Computed values

We ran PBE0-D3(BJ) on the gas-phase reaction SiH3N(C(CH3)(NCH(CH3)2))(CH(CH3)2) → SiHN(C(CH3)(NCH(CH3)2))(CH(CH3)2) + H2 (remark: not checked against measurements) and found that its ΔH_rxn at 298 K is 106.1 kJ/mol and its reaction entropy at 298 K and 1 bar is 117 J/(mol K).
When the gas-phase reaction H2O + Si(OCH3)(OSiH3)3 → Si(OH)(OSiH3)3 + CH3OH (second reactant: a molecular model of a methoxy group; surface modeled: silica) is calculated with CCSD(T)//ωB97X-D3(BJ) (remark: not checked against measurements), the heat of reaction ΔH at 298 K is 6.0 kJ/mol.
When the gas-phase reaction SiH3(NSi2H6) + HF → SiH2F(NSi2H6) + H2 (NSi2H6: disilylamido) is calculated with ωB97M-V//PBE0-D3(BJ), the heat of reaction at 298 K (ΔH, negative if exothermic) is -137.2 kJ/mol, the reaction Gibbs energy, Δ_rG, at T = 298 K and p = 1 bar is -133 kJ/mol, the reaction Gibbs energy, Δ_rG, at T = 500 K and p = 1 bar is -130 kJ/mol and the reaction Gibbs energy, Δ_rG, at T = 700 K and p = 1 bar is -128 kJ/mol.
We ran ωB97M(2)//PBE0-D3(BJ) on the gas-phase reaction Al(acac)Cl2 → Al(CH3C(O)CHC(CH2)O)Cl + HCl (acac: acetylacetonate) (remark: not checked against measurements) and found that its ΔH_rxn at 298 K is 293.6 kJ/mol.
When the gas-phase insertion SiH(CH3)3 + SiHCl → CH3Si(CH3)2SiH2Cl is calculated with CCSD(T)//ωB97X-D3(BJ), the heat of reaction ΔH at 298 K is -184.0 kJ/mol.
We ran PW6B95-D3(BJ)//ωB97X-D3(BJ) on the bimolecular oxidative-addition reaction between IrCl(CO)2(g) and SiH2Cl2(g) producing IrH(SiHCl2)Cl(CO)2(g) (remark: the same calculation in ωB97M-V missed its lab check on transition metals' reaction enthalpies) and found that its heat of reaction ΔH at 298 K is -119.6 kJ/mol.
When the gas-phase reaction Hhfac → CF3CCC(CF3)O + H2O (Hhfac: hexafluoroacetylacetone (enol), hfac: hexafluoroacetylacetonate) is calculated with r²SCAN-D4//PBE0-D3(BJ) (remark: not checked against measurements), the ΔH_rxn at 298 K is 228.8 kJ/mol.
We ran PW6B95-D3(BJ)//ωB97X-D3(BJ) on the bimolecular oxidative-addition reaction between PtCl2(CO)2(g) and H2(g) producing PtH2Cl2(CO)2(g) (remark: the same calculation in ωB97M-V missed its lab check on transition metals' reaction enthalpies) and found that its heat of reaction ΔH at 298 K is 91.6 kJ/mol.